Computed values

NbV$_{3}$O$_{10}$ (102) surface (P$\bar{4}$m2), top layer O, then O (out of VO$_{3}$), half a layer of O, NbO$_{2}$ (out of NbO$_{3}$), V (out of VO) and O, from the bulk band edges by r2SCAN+rVV10 -> E$_{vac}$ − E$_{CBM}$ 6.93 eV
Sr$_{3}$Fe$_{2}$O$_{5}$ (110) surface (Cmmm), top layer half a layer of Sr, then O, from the bulk band edges by r2SCAN+U -> E$_{vac}$ − E$_{CBM}$ 2.11 eV